## gaseous SiCl(NH2), name: amidochlorosilicon
binary-encounter-Bethe (BEB) theory on Hartree-Fock orbitals with an ωB97M-V threshold results
remark: not checked against measurements
σ_ion (total, electron impact, 10 eV): 0.0961 Å²
σ_ion (total, electron impact, 12 eV): 0.535 Å²
σ_ion (total, electron impact, 15 eV): 1.72 Å²
σ_ion (total, electron impact, 20 eV): 3.80 Å²
σ_ion (total, electron impact, 30 eV): 6.57 Å²
σ_ion (total, electron impact, 50 eV): 8.62 Å²

## non-crystalline SiCN hydrogenated to 39 at.% H (cell formula Si36N22C28H54), reaction Si-CH3 + HCl → Si-Cl + CH4 of one molecule with one Si-CH3 bond, for a single Si–C bond of 1.87 Å chosen as representative, the attacked Si having 1 H and 3 C nearest neighbours and the leaving C having 3 H and 1 Si, at 105°, 113° and 114° to the bond
r2SCAN+rVV10 results
remark: the glass is a bond-switching model
calculated Eg (Γ point, unreacted cell without the molecule): 3.89 eV
calculated Γ–Γ gap of the periodic cell at the reactant-complex geometry: 3.94 eV
calculated supercell band gap at Γ in the product state: 3.90 eV

## Si–N bond cleavage in Si(NH2)(OH)2-NH2 (silicon nitride cluster model) via acid hydrolysis with aqueous H3O⁺, with 3 extra explicit water molecules and 1 M etchant, via an associative route
r2SCAN-D4/SMD//B3LYP-D4 results
remark: this method missed its lab check
G(product complex) − G(separated reactants) at 25 °C: -100.4 kJ mol⁻¹

## otherwise H-covered Si(001)-2×1, reaction GeH4(g) → GeH3* + H* (dissociative adsorption) at the two atoms of one dimer (bare Si and bare Si), 2.36 nm² cell
HSE06-D3(BJ)//r2SCAN+rVV10 with a ωB97M-V cluster correction results
remark: not checked against measurements
reactant adsorption energy (negative if bound): -0.38 eV
energy change on going from the separated reactants to the product: -2.57 eV

## interstitially incorporated Mg in amorphous GeO2, charge state +2, averaged over cells
r2SCAN results
remark: a learned potential made the glass
Q_Bader(Mg) at the saddle point of the migration path: 1.79 e
saddle-point net spin moment for migration: 0 μ_B
NN distance of Mg (migration transition state, TS): 2.00 Å
E_strain of the glass (transition state of migration): 2.17 eV

## BaPd2As2 (space group I4/mmm), crystal structure from r2SCAN
r2SCAN results
ballistic-limit conductance per cross-sectional area, current crossing the (001) plane: 0.198 ×10¹⁵ S/m²
ballistic-limit conductance per cross-sectional area, current crossing the (100) plane: 0.436 ×10¹⁵ S/m²
ballistic-limit conductance per cross-sectional area, current crossing the (110) plane: 0.476 ×10¹⁵ S/m²
ballistic-limit conductance per cross-sectional area, current crossing the (101) plane: 0.434 ×10¹⁵ S/m²
ballistic-limit conductance per cross-sectional area, current crossing the (111) plane: 0.474 ×10¹⁵ S/m²

## overall reaction WO2Cl2 (g) + 5SiH4 (g) → WSi2 (s) + SiCl2 (g) + 2SiO (g) + 10H2 (g)
r2SCAN+rVV10//rev-vdW-DF2 results
remark: this method missed its lab check, putting depositions too far uphill
electronic energy of reaction: 2.80 eV
ΔrG at 200 °C, pi = 1 bar for every gas: -1.46 eV
ΔrG at 300 °C, pi = 1 bar for every gas: -2.26 eV
ΔrG at 400 °C, pi = 1 bar for every gas: -3.08 eV

## amorphous InGaZnO4 generated with a cooling rate of 270 K/ps, 24 In atoms, quenched, defect-free, sample ID 4
r2SCAN results
remark: such values missed their lab check, which had only other elements; a learned potential made the glass
mean absolute ¹¹⁵In NQCC (C_Q) over all In nuclei: 200 MHz
mean absolute ¹¹⁵In quadrupolar coupling constant C_Q over the 11 sites coordinated by 5 O atoms: 217 MHz
mean absolute ¹¹⁵In quadrupolar coupling constant C_Q over the 12 sites coordinated by 6 O atoms: 192 MHz

## gas-phase dissociative ionization e⁻ + SiF3(NMe2) → SiF3⁺ + NMe2 + 2 e⁻
CCSD(T)//ωB97X-D3(BJ) results
remark: not checked against measurements
thermodynamic threshold energy at 0 K: 13.67 eV

## amorphous SiC:H with a hydrogen content of 42 at.% (simulation cell Si40C44H60), one Kr atom, single-cell bottleneck, center-to-nearest-atom distance 1.42 Å in the pristine glass, closest approach 2.28 Å between Kr and H
transition-state theory on r2SCAN+rVV10 results
remark: not checked against measurements; the glass is a bond-switching model; uncertain by an order of magnitude or more; a real film may be far more permeable
base-10 logarithm of the gas permeability of that cell in mol/(m·s·Pa) at 25 °C in the dilute limit: -68.0
base-10 logarithm of the gas permeability of that cell in mol/(m·s·Pa) at 200 °C in the dilute limit: -48.3
base-10 logarithm of the gas permeability of that cell in mol/(m·s·Pa) at 400 °C in the dilute limit: -38.2

## decomposition of adsorbed Al(CH3CH(CH3)O)I2 to adsorbed AlI2 and CH3CH(CH3)O fragments on the Al-terminated (110) surface of γ-TiAl
RPBE//rev-vdW-DF2 results
remark: this method puts whole depositions too far uphill
ΔE_rxn (species adsorbed separately): 0.22 eV

## bare TiN(100), reaction [C5H7O2]* + Zr(NMe2)4 → NMe2* + [C5H7O2]Zr(NMe2)3* (Zr(NMe2)4 = tetrakis(dimethylamido)zirconium) at a full inhibitor layer of acetylacetone (enol) (bound by Hacac → C5H7O2* + ½ H2; 3.4 per nm²), 1.78 nm² cell, gas at 10 Pa
transition-state theory on optB88-vdW//r2SCAN+rVV10 results
remark: not checked against measurements; from a constrained structure, not a true saddle; its electronic state is in doubt; with estimated vibrations
Arrhenius activation energy at 250 °C, relative to the adsorbed state: 4.05 eV
log10(k/s⁻¹) from the adsorbed state at 250 °C: -31.5

## alpha-aluminum(III) oxide (space group R-3c), H_i-Mg_Al complex, ground-state configuration in each charge state
HSE06 results
remark: not checked against measurements
(0/2+) transition level above the valence band: 0.42 eV
linear pressure coefficient of ε(+2/0) − E_VBM: -12 meV/GPa
pressure dependence of the (+2/0) level depth below EC, d(EC − ET)/dP: 63 meV/GPa

## a free-standing (011) film of 8 cation layers cut from monoclinic (P21/c) HfO2, with 1 × (O replaced by 2 F) on each face per 37 Å² cell
r2SCAN+rVV10 results
remark: not checked against measurements
effective CN in cation plane 1, numbered from the surface inward and averaged over both faces: 5.75
effective CN in cation plane 2, numbered from the surface inward and averaged over both faces: 6.7
effective CN in cation plane 3, numbered from the surface inward and averaged over both faces: 6.8
effective CN in cation plane 4, numbered from the surface inward and averaged over both faces: 6.7

## reaction Mo(N(CH3)2)* + H* → Mo* + HN(CH3)2* on Mo(111)
harmonic transition-state theory on optB88-vdW//rev-vdW-DF2 results
remark: the same calculation in rev-vdW-DF2 missed its lab check on barriers; a lower minimum lies just before the saddle
log10 of the forward rate coefficient in s⁻¹ per surface site at 200 °C, for unit coverages of the reactants: -3.3
log10 of the forward rate coefficient in s⁻¹ per surface site at 300 °C, for unit coverages of the reactants: -0.3
log10 of the forward rate coefficient in s⁻¹ per surface site at 400 °C, for unit coverages of the reactants: 1.8

## zinc-blende InP (space group F-43m), O on P's site
r2SCAN+rVV10 with HSE06 band edges results
remark: not converged with the cell's size; this method missed its lab check
(0/1+) donor level above the valence band: 0.90 eV
(0/1+) donor level below the conduction band: 0.51 eV
(1-/0) acceptor level above the valence band: 1.25 eV
(1-/0) acceptor level below the conduction band: 0.16 eV

## gas-phase reaction TiF(OH)3 → TiF(OH)2 + OH
a collision-limit estimate on CCSD(T)//PBE0-D3(BJ) results
remark: not checked against measurements
log10(k∞,max/s⁻¹) at 200 °C: -30.3
log10(k∞,max/s⁻¹) at 300 °C: -21.9
log10(k∞,max/s⁻¹) at 400 °C: -16.0

## gas-phase reaction GeCl3Br → GeCl2Br + Cl
PBE0-D3(BJ) results
d_reactant(Ge-Cl), leaving ligand: 2.117 Å
Σ(Wiberg-Mayer bond orders) to the leaving ligand: 0.89
reciprocal of the compliance constant of the bond that breaks: 271 N/m
QTAIM charge of the leaving ligand in the reactant: -0.50 e
electronic dissociation energy to unrelaxed fragments: 366 kJ mol⁻¹

## an O vacancy with added N near the interface of amorphous SiO2 on amorphous InGaZnO4, 0.7 Å into the amorphous InGaZnO4 from interface 2
TASK results
remark: one site in one model; shallow levels aren't counted
stable defect charge at EF − EV = 0, with EV that of a-InGaZnO4: 2 e
defect charge state with the Fermi level at the conduction band edge of amorphous InGaZnO4: -1 e

## the reaction SiH(CH3)2* → Si(CH3)2* + H* on Ir(111)
RPBE//rev-vdW-DF2 results
remark: no saddle was found on the path
top of the proposed energy profile, referenced to the adsorbed reactant: 0.00 eV

## amorphous In-Zn oxide (In:Zn = 5:1), O atom (neighbours Zn at 2.01 Å (which has 4 O), In at 2.09 Å (6 O), In at 2.13 Å (6 O), In at 2.35 Å (6 O)), defect-free, quenched sample 1
HSE06 ΔSCF on r2SCAN geometries results
remark: not checked against measurements; a learned potential made the glass
EB(O 1s) − ⟨EB(O 1s, defect-free film)⟩: 0.08 eV

## methylated a-SiO2 (SiOCH model) with 2.8 Si-CH3 and 1.4 OH per nm², reaction O-[C10H23Si]* + Ru(EtCp)2 → O-Ru(EtCp)* + [C10H23Si]EtCp (Ru(EtCp)2 = bis(ethylcyclopentadienyl)ruthenium) at a full inhibitor layer of (dimethylamino)dimethyl(octyl)silane (bound by SiMe2(nOct)(NMe2) + H* → SiC10H23* + C2H7N; 0.7 per nm²), 1.45 nm² supercell, gas pressure 10 Pa
transition-state theory on optB88-vdW//r2SCAN+rVV10 results
remark: not checked against measurements; a higher saddle may lie on the way; from a constrained structure, not a true saddle; one patch of a glass that a learned potential made; the slab may have a lower form; with estimated vibrations
log10(k/s⁻¹) from the adsorbed state at 250 °C: -19.3

## interstitially incorporated Ir in amorphous Ta75Si25, initially placed in the largest voids and relaxed, averaged over sites
r2SCAN results
remark: a learned potential made the glass
electrons lost by Ir at its resting site (Bader analysis): -2.02 e
V_Bader(Ir) at the energy minimum: 21.0 Å3
magnetic moment of Ir at rest (not at a saddle point): 0.0 μ_B
nearest-neighbor distance of Ir in the relaxed structure: 2.37 Å

## gaseous GeH(NH2)2, name: diamidohydridogermanium
ωB97M-V without VV10//ωB97X-D3(BJ) results
remark: not checked against measurements
static isotropic electronic polarizability α_iso: 8.42 Å3

## O atom occupying a grain-boundary interstice in hcp Ru, asymmetric 86° boundary, (8 -9 1 5)/(4 -3 -1 -15), stability rank 27 (of 143 sites, from the most stable down) by ML interatomic potential, 0.97 solute atoms per nm² of area
r2SCAN results
remark: not checked against measurements
impurity segregation energy from the most stable site in the ruthenium bulk (negative if the impurity is bound): -1.71 eV

## insertion SiH3N(CH3)2(g) + SiCl2(g) → CH3N(CH3)SiH2SiHCl2(g)
PBE0-D3(BJ)//ωB97X-D3(BJ) results
heat of reaction ΔH at 298 K: -156.6 kJ mol⁻¹

## pseudomorphic Al0.25Ga0.75N on GaN(0001), Ga atom (bonded to 1 H at 1.83 Å and 4 N at 1.97 to 2.03 Å; bonded to the added H; 6.1 Å into the GaN from the interface at the Ga face (0001) of GaN) at interstitial H (charge -1; 5.5 Å into the GaN from the interface at the Ga face (0001) of GaN) in a stack
PBEsol ΔSCF on HSE06 geometries results
remark: atoms' shifts narrowly missed their lab check; one small model of the interface; the alloy is an ordered stand-in
Ga 2p CLS vs. the mean BE in the defect-free GaN interior: -0.66 eV
Ga 2p ΔBE (initial-state part, ref. mean BE inside GaN without the defect): -0.64 eV
Ga 2p final-state shift vs. the average peak position in the interior of the pristine GaN: -0.02 eV

## TiSi2(001) (Strukturbericht C54, clean surface), Si atom (bonded to 2 N and 2 C) of intact adsorbed SiMe2(NMe2)2, coverage 0.64 × 10¹⁴ cm⁻²
r2SCAN ΔSCF on r2SCAN+rVV10 geometries results
remark: not checked against measurements; the thin slab distorts; the surface is metastable, as it has a lower form
initial-state part of the Si 2p3/2 shift (relative to Si bonded to 2 N and 2 C in gaseous SiMe2(NMe2)2, after adding the adsorbate-free surface's work function): 1.58 eV

## cyclo-CCH2CH2CHCHCH2CHCH adsorbed on Rh(211)
rev-vdW-DF2 results
shortest C-Rh distance (adsorbate C, surface Rh): 2.03 Å
length of the longest C-C bond within the adsorbed species: 1.54 Å

## second intermediate in the aqueous cleavage of the Si-N bond of Si(OSiH3)(NH2)2-NHSiH3 (a cluster model of silicon oxynitride) by HF, 3 further explicit waters, etchant at 1 mol/L, associative path; at this point: adduct
ωB97M-V/SMD//B3LYP-D4 results
WBI of the Si–N bond to the leaving group: 0.62
IAO charge on the central Si atom: 1.79 e
IAO partial charge of the leaving nitrogen atom: -1.17 e
Wiberg bond index (WBI) for the new Si-F bond: 0.47

## gaseous BMe2Br, name: bromodimethylborane
CCSD(T)//ωB97X-D3(BJ) results
VIE: 10.31 eV
IP_ad: 10.17 eV

## monolayer GaS on a polar monolayer of α-In2Se3, 2×2 on √3×√3 cells, rotated by 30°, the polar layer strained to fit, as the polar layer's dipole switches from away from GaS to toward it
HSE06-D3(BJ) on r2SCAN+rVV10 geometries results
remark: not checked against measurements
energy change per unit area: 0.63 meV Å⁻²
variation of the out-of-plane electrostatic potential step Δφ (upper vacuum minus lower vacuum): 2.635 V